hexagonal AuCo2CuO4 in P-6m2, #187, temperature: 300
functional: r²SCAN+U
phonon thermal conductivity in the c direction at room temperature from the BTE with r2SCAN+U force constants: 35.20 W/m·K

trigonal Be15O16Pb in P3, #143
functional: r2SCAN meta-GGA
B0: 173 GPa

orthorhombic O3TeZn in Pbca, #61
functional: r²SCAN+rVV10
net magnetic moment μ: 0.00 μB/atom

rhombohedral Cu4Ga3 in R3m, #160
functional: r2SCAN meta-GGA
shear modulus: 21 GPa
elastic modulus: 59.5 GPa

orthorhombic ordered Sn0.75Ge0.25O2(100) surface in Cmmm, #65
functional: r2SCAN meta-GGA
surface energy σ: 1.25 J/m2

triclinic Be11N2O22Si7 in P1, #1
functional: r2SCAN meta-GGA
mass density: 2.98 g/cm^3
energy above the convex hull of competing phases: 32 meV/atom
cohesive energy: 6.33 eV/atom

trigonal MgS6Sc5 in P-3m1, #164, spin-orbit: if heavy
functional: isotropic Eliashberg theory in r²SCAN
isotropic Migdal–Eliashberg critical temperature: 5.6 K

trigonal O3SeTl2 in P-3m1, #164
functional: r2SCAN meta-GGA
ε∞ (r2SCAN): 4.50

cubic AlN in F-43m, #216, temperature: 300
functional: r2SCAN meta-GGA
lattice thermal conductivity along the c axis at room temperature (BTE, r2SCAN): 312.63 W/m·K
measured: AlN (P63mc): thermal conductivity = 170 W/(m K) (packaging ceramic)

orthorhombic Ge4Se in Immm, #71
functional: HSE06 hybrid DFT
calculated bandgap energy: 0.37 eV

monoclinic Ca2O8V3 in C2/m, #12
functional: r²SCAN+U
mass density: 3.83 g/cm^3
energy above the convex hull of competing phases: 23 meV/atom

hexagonal B2Hf2N in P-6m2, #187
functional: r2SCAN meta-GGA
shear modulus: 202 GPa
elastic modulus: 482 GPa